DFT results

CNTi₂ (I4₁/amd), B trapped at a vacancy of Ti, B coordinated by 1 N and 2 C
functional: r2SCAN
net Bader charge of boron: 1.89 e
B Bader volume: 3.0 Å3

t-Hf₀.₅Zr₀.₅O₂ (001) slab in vacuum (P42/nmc, 4 cation layers), hkl for a 3.6 × 3.6 × 5.2 Å cell, Hf/Zr planes alternating, 2 × (O → 2 F) per face per 26 Å²
functional: PBEsol on r2SCAN+rVV10 geometries
remark: not checked against measurements; the film left that phase as it relaxed, and what it became depends on the search; the bare film is only metastable
reaction energy relative to the bare film per O replaced by 2 F, consuming HF and releasing H₂O (negative if favorable): -2.131 eV

gallium nitride, Cd-Ca pair (Cd_Ga–Ca_Ga), charge -1, spin 1/2, about Cs symmetry, nucleus: N with 2 Ga at 1.90 Å, 1 Cd at 2.18 Å and 1 Ca at 2.24 Å, with the most spin
functional: HSE06
principal component of A(¹⁴N) with the smallest absolute value: -9.52 MHz
intermediate-magnitude principal value of the ¹⁴N hyperfine tensor: -9.97 MHz
A(¹⁴N) principal value (largest in magnitude): 95.9 MHz
core spin-polarisation contribution to the ¹⁴N Fermi contact term: -35.8 MHz

amorphous In-Ga oxide (In:Ga = 2:1), Ga atom (with a share of the trapped electrons; neighbours O at 1.96, 2.00, 2.02 and 2.02 Å; nearest metal In at 2.77 Å; 1.91 Å from the defect) at an O vacancy holding one H (charge -1; as H on metal; the missing O was bonded to 1 In and 2 Ga; nearest metals In at 1.7 Å, Ga at 1.9 Å, Ga at 2.4 Å, In at 3.2 Å and Ga at 3.4 Å)
functional: r2SCAN
remark: not checked against measurements; a learned potential made the glass; it may ionize in a larger cell; metals trap two of the electrons, and in HSE06 such forms are almost never as stable as charge +1; without the cell's charged background, about 0.2 eV higher per unit of positive charge; with the core hole its sign may differ
Ga 1s XPS binding energy shift (initial-state approximation) referenced to the mean of all Ga sites in the defect-free film: -0.12 eV
Ga 1s binding energy shift in the initial-state approximation, relative to the same atom without the defect: -0.17 eV

clean NiAl(110), ordered monolayer of the alkyne C14H26 (R-C≡CH → RCC* + ½ H2, R = dodecyl), Γ = 4.33 molecules nm⁻², 1/cell
functional: r2SCAN+rVV10 on rev-vdW-DF2 geometries
remark: this kind of calculation missed its lab check; such changes were mostly too negative
work function change upon coating: -1.50 eV

vapor-phase protonolysis CpRh(η⁴-C4H6) + PH₃ → Rh(CH₂CHCHCH₂)(PH₂) + CpH
functional: ωB97X-D3(BJ)
internuclear separation of the reacting Rh–C bond in the first reactant: 2.20 Å
Mayer bond index for the Rh-C bond that reacts in the first reactant: 1.89
Hirshfeld charge q_Rh in reactant 1: 0.34 e
d(H–P) of the reacting bond in the second reactant: 1.42 Å
H-P Mayer BO (reacting bond, reactant 2): 0.98

amorphous In-Ga-O with In:Ga = 3:1, In atom (neighbours O at 2.03, 2.10, 2.10, 2.20 and 2.34 Å; nearest metal Ga at 3.19 Å; 2.36 Å from the defect) at an O vacancy (charge +2; the missing O was bonded to 2 In and 2 Ga; nearest metals Ga at 2.2 Å, Ga at 2.3 Å, In at 2.3 Å, In at 2.4 Å and Ga at 3.6 Å)
functional: HSE06 on r2SCAN geometries
remark: such values missed their lab check, which had only other elements; a learned potential made the glass
C_Q(¹¹⁵In): -270 MHz
electric field gradient asymmetry parameter: 0.65

bare Ir(111), ordered monolayer of the carboxylic acid C12H25NO2 (R-COOH → RCOO* + ½ H2, R = 11-aminoundecyl), 4.49 molecules per nm², 2 per cell
functional: rev-vdW-DF2
remark: not checked against measurements; a thicker slab probably binds a little more strongly
grafting energy per molecule from the vapour onto the ungrafted surface (favourable when negative): -1.71 eV
area-normalised energy of reaction between the uncoated substrate and the vapour (negative when exothermic): -7.7 eV/nm²